DFT results

Crystal & Symmetry & System & Functional & Remark & Result \\
\hline
first intermediate of the wet-etch step in which aqueous HF breaks the Si-N bond of the silicon nitride cluster Si(NH$_2$)F$_2$-NHSiH$_3$ & - & 3 further explicit waters, etchant at 1 mol/L, associative path; at this point: adduct & B3LYP-D4/C-PCM & - & Si-N bond distance (bond to the leaving group) 1.708 angstrom \\
the gas-phase dissociative ionization e⁻ + IrCl(CO)2 → IrCl(CO) + CO⁺ + 2 e⁻ & - & - & r2SCAN-D4//ωB97X-D3(BJ) & not checked against measurements; includes a large, rough spin-orbit shift & reaction threshold energy from thermochemistry at 0 K 16.75 eV \\
a-SiOC (9 at.% C, H-free, Si$_{42}$C$_{10}$O$_{64}$ supercell) & - & reaction Si-O + NH3 → Si-NH2 + H-O of one molecule with one Si-O bond, at one 1.67 Å bond picked for a low transition state, with the attacked Si bonded to 4 O, and the leaving O to 2 Si at an angle of 158° to the bond & transition-state theory on r2SCAN+rVV10 & not checked against measurements; the glass is a bond-switching model; other bonds change too; includes the molecule's move from another atom, where it may react more easily; no tunnelling or back reaction & decadic logarithm of the kinetic prefactor in s⁻¹ with the zero-point vibrational term at 25 °C 13.1; common logarithm of the rate constant in s⁻¹ at T = 400 °C, given a molecule neighboring the bond 7.2; decadic logarithm of the kinetic prefactor in s⁻¹ with the zero-point vibrational term at 400 °C 12.8; common logarithm of the rate constant in s⁻¹ at T = 900 °C, given a molecule neighboring the bond 9.5; decadic logarithm of the kinetic prefactor in s⁻¹ with the zero-point vibrational term at 900 °C 12.6 \\
(0001)-oriented α-Al$_2$O$_3$ with a hydroxylated surface, 15.3 bridge-bonded OH per nm² & - & reaction O-H* + Hf(MeCp)2Me(OMe) → O-Hf(MeCp)2(OMe)* + CH4 (first ligand exchange), 1.37 nm² cell & RPBE//r2SCAN+rVV10 & not checked against measurements & adsorption energy of the reactant before it reacts (negative values mean binding) 0.47 eV; reaction energy from separated reactants to separated products 0.46 eV; ΔE$_{rxn}$ from the separated reactants to the separated products, at the most favourable site found 0.03 eV; pre-desorption reaction energy, from separated reactants to adsorbed products 0.56 eV; desorption energy of the gas-phase product -0.10 eV \\
gas-phase dissociation AsHMe → AsH + CH3 & - & - & ωB97M-V//ωB97X-D3(BJ) & not checked against measurements & bond dissociation energy (BDE) at 0 K 2.52 eV \\
Al$_2$Cu & I4/mcm, No. 140 & suspended (110)-oriented film, 1.98 nm in thickness,, 19 atomic layers, both faces Al-terminated and cut 0.77 Å above the next Cu layer, 300 K, current along [1-1-1] & DFT-r2SCAN & not checked against measurements & conductance per unit width in the ballistic limit (Fermi energy shifted by -0.2 eV) 21.2 G₀/nm; conductance per unit width in the ballistic limit (Fermi energy shifted by -0.1 eV) 21.4 G₀/nm; conductance per unit width in the ballistic limit (Fermi energy shifted by +0.1 eV) 21.9 G₀/nm; conductance per unit width in the ballistic limit (Fermi energy shifted by +0.2 eV) 21.0 G₀/nm \\
peroxide O-O bond arising from self-trapping of holes (net charge +2) in the amorphous InGaZnO$_4$ network & - & on atoms within a few Å of an O site at the top of the valence band, originally bonded to Ga at 1.79 Å, Zn at 1.90 Å, Zn at 2.05 Å & DFT-r2SCAN & a learned potential made the glass; not checked against measurements, and a related check on crystals missed; one site in one model; the holes would rather be in the valence band & (+2/0) defect level below the bottom of the conduction band 1.45 eV; (+2/0) defect level above the top of the valence band -0.19 eV \\
Ta2Si & I4/mcm & r2SCAN structure & PBEsol + Boltzmann transport with a constant mean free path & the same calculation in r2SCAN missed its lab check & initial slope dρ_H/dB of the ordinary Hall resistivity for B ∥ a at 295 K (negative if electron-like) -1.66 ×10⁻¹⁰ m³/C; weak-field ordinary Hall constant at 295 K for a c-axis field (positive if hole-like) -7.83 ×10⁻¹⁰ m³/C; direction-averaged ordinary low-field Hall coefficient R$_H$ at 295 K (negative for electrons) -3.72 ×10⁻¹⁰ m³/C \\
reaction POF$_2$(g) + e⁻ → PF$_2$⁺(g) + O(g) + 2e⁻ & - & - & CCSD(T)//ωB97X-D3(BJ) & not checked against measurements & reaction threshold energy from thermochemistry at 0 K 13.92 eV \\
interstitial H at the Si-terminated CoSi$_2$(111) ∥ N-terminated WC-prototype TaN(0001) coincidence interface & - & one solute atom per 0.86 nm², matched at 7:12 surface cells, rotated by 10.9°, TaN strained by -2.2% and -2.2% & DFT-r2SCAN & this method missed its lab check; an idealized interface, with no sites tried inside the TaN; a lower structure may exist; the clean interface may be only metastable; the conductor would break within itself first; the fracture surfaces are metastable & Δ(2γ_int) per solute atom in the Rice-Wang model, solute on the TaN fracture surface (negative = embrittling) -1.31 eV; shift in the work of separation per unit interface area due to segregation, for cleavage leaving the solute on TaN -0.25 J/m² \\
an isolated pair of neutral Al and Mn atoms & - & lowest electronic state found, head-on collision, by centre-of-mass energy & scalar-relativistic PBE0 & not checked against measurements & distance of closest approach r$_0$ at E = 1 eV 1.902 angstrom; distance of closest approach r$_0$ at E = 3 eV 1.701 angstrom; distance of closest approach r$_0$ at E = 10 eV 1.422 angstrom; distance of closest approach r$_0$ at E = 30 eV 1.161 angstrom; distance of closest approach r$_0$ at E = 100 eV 0.898 angstrom; distance of closest approach r$_0$ at E = 300 eV 0.657 angstrom \\
fluorinated (111) surface of cubic bixbyite In$_2$O$_3$, 3.4 F atoms/nm² & - & reaction In(OCH3)2* + F* + Si(CH3)3(OCH3)(g) → In(OCH3)3* + SiF(CH3)3(g) at a top In atom (originally bonded to 3 O and 3 F), 1.78 nm² cell & HSE06-D3(BJ)//r2SCAN+rVV10 & not checked against measurements & ligand uptake energy (negative = exothermic) -0.38 eV \\
the gas-phase dissociation GeMe3(Me-amd) → GeMe3 + Me-amd & - & Me-amd: N,N'-dimethylacetamidinato & B2GP-PLYP-D3(BJ)//ωB97X-D3(BJ) & not checked against measurements & bond dissociation energy (BDE) at 0 K 3.55 eV \\
diamond (C) & - & Mn interstitial, with the pure elements as reservoirs & DFT-HSE06 & a lower state may be missing; a hybrid suits this metal reservoir poorly; not checked against measurements & E$_{form}$ (E$_F$ at midgap) 15.40 eV; stable charge state q at midgap E$_F$ 0.00 e; formation energy at the VBM for charge state +1 13.58 eV; formation energy at the VBM for charge state 0 15.40 eV; formation energy at the VBM for charge state -1 18.80 eV; formation energy at the VBM for charge state -2 24.07 eV \\
atomic phosphorus adsorbed as a layer on Al/Ni-terminated NiAl(110) & - & 0.94 nm² cell & rev-vdW-DF2 & - & work function Φ at 8.5 nm⁻² 5.30 eV; q$_{Bader}$ per adsorbate (average, 8.5 nm⁻²) -0.60 e; work function Φ at 10.7 nm⁻² 5.16 eV; q$_{Bader}$ per adsorbate (average, 10.7 nm⁻²) -0.52 e; work function Φ at 12.8 nm⁻² 4.89 eV; q$_{Bader}$ per adsorbate (average, 12.8 nm⁻²) -0.39 e \\
bromellite (BeO) & - & P incorporated on the O sublattice & DFT-r2SCAN & - & m$_{loc}$(P), q = 0, PAW-sphere projection 0.35 Bohr magnetons \\